Computed values

* Li3As (space group P63/mmc): r2SCAN crystallographic density Dx 2.508 g/cm3, mean distance to the closest neighbouring atom 2.535 Å, lattice parameter a 4.342 Å, c-axis lattice parameter 7.766 Å, mean As-site bond distance (CN = 11) 2.692 Å [measured: density = 2.42 g/cm³ (hexagonal, calculated from crystal structure), a = 4.39, c = 7.81 Å (Na3As type)]